{"compound": "Li3TaO4", "space_group": "P2/c", "method": "r2SCAN", "electron mass (at 26° from [101]) [m_e]": 3.1, "electron mass (at 15° from [10−1]) [m_e]": 3.2, "electron mass (along b) [m_e]": 5.8}
{"compound": "NaCuThTe3", "space_group": "Cmcm", "method": "r2SCAN+rVV10", "electron mass (along a) [m_e]": 0.48, "electron mass (along b) [m_e]": 1.1, "electron mass (along c) [m_e]": 1.9}
{"compound": "PtCs2Te2", "space_group": "Immm", "method": "r2SCAN+rVV10", "electron mass (along a) [m_e]": 0.40, "electron mass (along b) [m_e]": 0.65, "electron mass (along c) [m_e]": 3.5}
{"compound": "IrScLaO6", "space_group": "P-31c", "method": "r2SCAN", "electron mass (in the ab plane) [m_e]": 6.4, "electron mass (along c) [m_e]": 5.6}